{"formula": "Cl-doped Σ5 (310)[001] symmetric tilt grain boundary in fcc Rh", "case": "substitutional (Rh replaced), solute loading 4.38 atoms per nm²", "xc": "DFT-r2SCAN", "remark": "the solute changed the boundary's structure", "nearest-neighbor Cl-Rh distance (shortest) [Å]": 2.34, "chlorine solute charge by Bader partitioning [e]": -0.44, "normal expansion relative to the clean grain boundary [Å]": 0.13}